First-principles data

- Ga₃AlN₂P₂ in #156, uniaxial strain ∥ [11-20]: -0.75%: DFT (PBEsol) (remark: doubtful) resistivity at 300 K 50.0 μΩ cm